r²SCAN run on Li2Ba2US5 (C2/m) finished: rms vibrational amplitude of Li in the a direction at 298 K = 0.129 Å, u_rms(Li) along b at 298 K = 0.125 Å, r.m.s. amplitude of thermal vibration of Li along the c-axis at T = 298 K = 0.119 Å, rms vibrational amplitude of Ba in the a direction at 298 K = 0.109 Å, u_rms(Ba) along b at 298 K = 0.092 Å, r.m.s. amplitude of thermal vibration of Ba along the c-axis at T = 298 K = 0.130 Å
r²SCAN run on Ge3SiO8 (P3221) finished: r.m.s. amplitude of thermal vibration of Ge along the c-axis at T = 298 K = 0.075 Å, root-mean-square displacement of germanium perpendicular to the c axis at 298 K = 0.085 Å, r.m.s. amplitude of thermal vibration of Si along the c-axis at T = 298 K = 0.076 Å, root-mean-square displacement of silicon perpendicular to the c axis at 298 K = 0.084 Å, r.m.s. amplitude of thermal vibration of O along the c-axis at T = 298 K = 0.102 Å, root-mean-square displacement of oxygen perpendicular to the c axis at 298 K = 0.112 Å
r²SCAN run on CaZnGe2O6 (C2/c) finished: rms vibrational amplitude of Ge in the a direction at 298 K = 0.075 Å, u_rms(Ge) along b at 298 K = 0.080 Å, r.m.s. amplitude of thermal vibration of Ge along the c-axis at T = 298 K = 0.069 Å, rms vibrational amplitude of O in the a direction at 298 K = 0.096 Å, u_rms(O) along b at 298 K = 0.104 Å, r.m.s. amplitude of thermal vibration of O along the c-axis at T = 298 K = 0.089 Å
r²SCAN run on Sr2MnN3 (P-1) finished: rms vibrational amplitude of N in the a direction at 298 K = 0.102 Å, u_rms(N) along b at 298 K = 0.092 Å, r.m.s. amplitude of thermal vibration of N along the c-axis at T = 298 K = 0.085 Å
r2SCAN+rVV10 run on SnAlCuSe4 (I-4) finished: r.m.s. amplitude of thermal vibration of Cu along the c-axis at T = 298 K = 0.130 Å, root-mean-square displacement of copper perpendicular to the c axis at 298 K = 0.134 Å, r.m.s. amplitude of thermal vibration of Al along the c-axis at T = 298 K = 0.102 Å, root-mean-square displacement of aluminum perpendicular to the c axis at 298 K = 0.104 Å, r.m.s. amplitude of thermal vibration of Sn along the c-axis at T = 298 K = 0.094 Å, root-mean-square displacement of tin perpendicular to the c axis at 298 K = 0.107 Å
r2SCAN+rVV10 run on Sr2AuP (P21/m) finished: rms vibrational amplitude of Sr in the a direction at 298 K = 0.105 Å, u_rms(Sr) along b at 298 K = 0.103 Å, r.m.s. amplitude of thermal vibration of Sr along the c-axis at T = 298 K = 0.102 Å, rms vibrational amplitude of Au in the a direction at 298 K = 0.117 Å, u_rms(Au) along b at 298 K = 0.127 Å, r.m.s. amplitude of thermal vibration of Au along the c-axis at T = 298 K = 0.105 Å
r2SCAN+U run on Mn2Mg3O8 (Cmce) finished: rms vibrational amplitude of Mg in the a direction at 298 K = 0.072 Å, u_rms(Mg) along b at 298 K = 0.084 Å, r.m.s. amplitude of thermal vibration of Mg along the c-axis at T = 298 K = 0.077 Å, rms vibrational amplitude of Mn in the a direction at 298 K = 0.066 Å, u_rms(Mn) along b at 298 K = 0.060 Å, r.m.s. amplitude of thermal vibration of Mn along the c-axis at T = 298 K = 0.063 Å
r2SCAN+U run on Ni2KRb2F7 (I4/mmm) finished: r.m.s. amplitude of thermal vibration of F along the c-axis at T = 298 K = 0.108 Å, root-mean-square displacement of fluorine perpendicular to the c axis at 298 K = 0.110 Å
r2SCAN+rVV10 run on NaCsTe (P4/nmm) finished: r.m.s. amplitude of thermal vibration of Cs along the c-axis at T = 298 K = 0.173 Å, root-mean-square displacement of cesium perpendicular to the c axis at 298 K = 0.169 Å, r.m.s. amplitude of thermal vibration of Na along the c-axis at T = 298 K = 0.166 Å, root-mean-square displacement of sodium perpendicular to the c axis at 298 K = 0.156 Å, r.m.s. amplitude of thermal vibration of Te along the c-axis at T = 298 K = 0.153 Å, root-mean-square displacement of tellurium perpendicular to the c axis at 298 K = 0.137 Å
r2SCAN+U run on Fe2P2O7 (P21/c) finished: rms vibrational amplitude of Fe in the a direction at 298 K = 0.091 Å, u_rms(Fe) along b at 298 K = 0.076 Å, r.m.s. amplitude of thermal vibration of Fe along the c-axis at T = 298 K = 0.087 Å, rms vibrational amplitude of P in the a direction at 298 K = 0.070 Å, u_rms(P) along b at 298 K = 0.066 Å, r.m.s. amplitude of thermal vibration of P along the c-axis at T = 298 K = 0.079 Å
r2SCAN+rVV10 run on CaBa2Se3 (P-3m1) finished: r.m.s. amplitude of thermal vibration of Ba along the c-axis at T = 298 K = 0.101 Å, root-mean-square displacement of barium perpendicular to the c axis at 298 K = 0.097 Å, r.m.s. amplitude of thermal vibration of Ca along the c-axis at T = 298 K = 0.100 Å, root-mean-square displacement of calcium perpendicular to the c axis at 298 K = 0.107 Å, r.m.s. amplitude of thermal vibration of Se along the c-axis at T = 298 K = 0.100 Å, root-mean-square displacement of selenium perpendicular to the c axis at 298 K = 0.100 Å
r²SCAN run on Ca2ZrTiO6 (P21/c) finished: rms vibrational amplitude of Ca in the a direction at 298 K = 0.083 Å, u_rms(Ca) along b at 298 K = 0.081 Å, r.m.s. amplitude of thermal vibration of Ca along the c-axis at T = 298 K = 0.087 Å, rms vibrational amplitude of Zr in the a direction at 298 K = 0.060 Å, u_rms(Zr) along b at 298 K = 0.059 Å, r.m.s. amplitude of thermal vibration of Zr along the c-axis at T = 298 K = 0.060 Å